DFT results

Crystal, Space group, Case, Theory, Remark, Result
MnRu3, Pmmn, "ε_biax = +2.4% in the (001) plane, all other strains zero", PBEsol, -, density of states within about 0.2 eV of the Fermi energy 0.954 states/eV per atom; spin polarization near EF 0.19 %; max. atomic spin moment ms 1.055 μ_B; strain energy Es 32.24 meV per atom; mean biaxial stress (tension positive) 15.60 GPa
CdZn3S2Te2, R3m, -, PET-MAD-S 1.6 (machine-learned potential), -, lowest Γ-point phonon frequency excluding acoustic modes (imaginary reported as negative) 27.11 cm⁻¹
Sn4SiCGe4, P1, -, r2SCAN, -, heat of formation 0.21 eV/atom
La2Si2O7, C2/m, -, r2SCAN, -, calculated electronic band gap 5.11 eV
Rb2PdSSe, Imm2, -, PBEsol, -, volume 27.1 Å3/atom
CaLu2ZrO6, R3, -, PBEsol, doubtful, harmonic average of the effective mass of holes over crystal directions 3.487 m₀
Hf2VTiO8, C222, -, PET-OMat-S (machine-learned potential), -, lowest Γ-point phonon frequency excluding acoustic modes (imaginary reported as negative) -388.6 cm⁻¹
Cu2ZnSiSe2Te2, C2, -, PET-OMAD-S+D3(BJ) (machine-learned potential), -, lowest Γ-point phonon frequency excluding acoustic modes (imaginary reported as negative) 49.67 cm⁻¹